Computed values

## iridium oxide (IrO$_2$) (No. 205), chromium-on-iridium substitution, 1 of 8 replaced
HSEsol results
net spin moment of the cell: 4.998 μB
largest spin moment on one atom: 2.351 μB

## Ge3Si3N8 (Cc), Ga substituting for Ge (site 1 of 3), 1 in 6
PBEsol results
remark: doubtful
net spin moment of the cell: 0.499 μB
largest spin moment on one atom: 0.089 μB

## magnesium zinc oxide (MgZn$_7$O$_8$) (No. 156), nitrogen-on-oxygen substitution (site 8 of 8), 12.5% N-doped
PBE results
remark: doubtful
net spin moment of the cell: 0.236 μB
largest spin moment on one atom: 0.062 μB

## zirconium ruthenium oxide (ZrRuO$_4$) (No. 65), neutral vacant zirconium site, cell size N$_{atoms}$ = 24
r²SCAN results
remark: doubtful: the moment doesn't fit the electron count, so bands are partly filled on this k-mesh
net spin moment of the cell: 1.375 μB
largest spin moment on one atom: 1.330 μB

## BC$_8$, 2D sheet, dopants close together
RPBE results
remark: doubtful
net spin moment of the cell: 0.220 μB
largest spin moment on one atom: 0.010 μB

## cadmium magnesium fluoride (CdMg$_3$F$_8$) (No. 12), oxygen-on-fluorine substitution (site 3 of 3), 12.5% O-doped
PBEsol results
net spin moment of the cell: 1 μB
largest spin moment on one atom: 0.718 μB

## BaSrHf2O6 (Cmmm), N substituting for O (site 2 of 3), 8.33% N
PBE results
net spin moment of the cell: 1 μB
largest spin moment on one atom: 0.588 μB

## palmierite-type Sr$_3$P$_2$O$_8$, neutral vacant phosphorus site, cell size N$_{atoms}$ = 52
PBE results
net spin moment of the cell: 1 μB
largest spin moment on one atom: 0.387 μB

## indium aluminum nitride (InAl$_3$N$_4$) (No. 8), neutral vacant aluminum site (site 1 of 3), cell size N$_{atoms}$ = 32
PBEsol results
remark: doubtful: the moment doesn't fit the electron count, so bands are partly filled on this k-mesh
net spin moment of the cell: 2.106 μB
largest spin moment on one atom: 0.421 μB

## α-NaAlO$_2$ (No. 166), lead-on-aluminum substitution, (0001) biaxial strain ε$_∥$ = +1.2% (ordered-cell indexing), 1 of 7 sublattice sites
PBE+D3(BJ) results
net spin moment of the cell: 0.926 μB
largest spin moment on one atom: 0.241 μB

## magnesium aluminum nitride (Mg$_3$Al$_2$N$_4$) (No. 15), sodium-on-magnesium substitution (12-fold site), 8.33% Na-doped
mBJ results
remark: doubtful
net spin moment of the cell: 1 μB

## gallium aluminum phosphide (GaAl$_4$P$_5$) (No. 44), neutral gallium-on-phosphorus antisite defect (next to 4 Al), cell size N$_{atoms}$ = 30
PBEsol+D3 results
remark: doubtful: the moment doesn't fit the electron count, so bands are partly filled on this k-mesh
net spin moment of the cell: 1.54 μB
largest spin moment on one atom: 0.437 μB